With HSE, we obtain for Ga$_{2}$PN [P4/mmm] an average volume per atom of 13.2 Å³/atom.
Calculations on KAg$_{2}$Cl$_{3}$ [Immm] with SCAN0 yield a theoretical minimum direct energy gap of 4.688 eV.
Calculations on ZrIrCu [Cmcm] (at 10 gigapascals) with HSE yield an average volume per atom of 15.6 Å³/atom.
With MACE-MPA-0 (machine-learned potential), we obtain for Y3GaAl2N6 [P3m1] (remark: without LO-TO splitting) a top zone-centre optical mode of 692 cm⁻¹.